First-principles data

Crystal & Symmetry & Theory & Magnetic moment [μB/atom] \\
\hline
cubic ScWTcRu intermetallic & No. 216 & r2SCAN meta-GGA & 0.00 \\
rhombohedral Sc$_2$Tc$_3$Ru intermetallic & No. 166 & r2SCAN meta-GGA & 0.00 \\
trigonal sodium lead chloride (Na$_2$PbCl$_6$) & No. 162 & r2SCAN+rVV10 & 0.00 \\
monoclinic PbSc$_2$Br$_6$Cl$_2$ & No. 3 & rev-vdW-DF2 & 0.00 \\
rock salt CoO & No. 225 & r2SCAN meta-GGA & 0.00 \\
orthorhombic ThSi$_2$As$_4$ & No. 66 & r2SCAN meta-GGA & 0.00 \\
monoclinic Rb$_2$Si$_2$O$_5$ & No. 15 & r2SCAN+rVV10 & 0.00 \\
tetragonal rubidium indium selenide (RbInSe$_2$) & No. 140 & r2SCAN+rVV10 & 0.00 \\